Formula; System; Method; Remark; Minimum adsorbate–surface N–Mo distance [Å]; Minimum adsorbate–surface O–Mo distance [Å]; d(N–N) in the adsorbate [Å]; r(N–O) within the adsorbate [Å]
N2O on Mo(110) in the presence of preadsorbed Cp (2.3 × 10¹⁴ cm⁻²); 1.75 nm² cell; rev-vdW-DF2; "an adsorbed state may be short-lived; it may split as it lands"; 2.06; 2.00; 1.35; 1.47